DFT results

YPdGe (110) (F4̄3m, No. 216), slab thickness = 9.1 Å by PBEsol => electron work function 3.3 eV
RuCuAl₄ (100) (I422, No. 97), slab thickness = 8.9 Å by PBEsol => electron work function 4.3 eV
W₂MoSi₆ (001) (C222, No. 21), slab thickness = 13.2 Å by LDA => electron work function 4.5 eV
CdO, slab model of the (001) surface, ~12 Å thick by PBE+D3 (remark: doubtful) => electron work function 4.9 eV
CuZn (112̄0) (R3̄m, No. 166), slab thickness = 3.9 Å by PBE => electron work function 4.0 eV
NaYAgIn (110) (P4mm, No. 99), slab thickness = 7.7 Å by LDA => electron work function 3.1 eV
AlIr (112̄0) (R3̄m, No. 166), slab thickness = 8.4 Å by LDA => electron work function 4.7 eV
bcc Fe (Im-3m), (111) surface, 5.6 Å film by LDA => electron work function 4.4 eV; vs measured: work function 4.81 eV (bcc, single crystal, (111) face, photoemission)
B33 ZrNi (001) (Cmcm, No. 63), slab thickness = 10.2 Å by PBE => electron work function 3.9 eV
Zn₃SiSe (P3m1, No. 156), freestanding sheet, layer count 1 by LDA (remark: doubtful) => electron work function 4.7 eV
Hf₄ZnSn (010) (C2/m, No. 12), slab thickness = 3.6 Å by PBE => electron work function 3.6 eV
ordered Hf₀.₅Ti₀.₅N (110) (P4/mmm, No. 123), slab thickness = 4.4 Å by PBE => electron work function 2.4 eV
CoAl (101̄0) (R3̄m, No. 166), slab thickness = 6.3 Å by LDA (remark: doubtful) => electron work function 4.5 eV
Pt2Mo-type VNi2 (Immm), (100) surface, 3.8 Å film by LDA => electron work function 4.7 eV
TaMoS₄ (Cm, No. 8), freestanding sheet, 2-layer stack by rev-vdW-DF2 => electron work function 6.2 eV
RuCu₂ (001) (I4/mmm, No. 139), slab thickness = 5.8 Å by PBE => electron work function 4.7 eV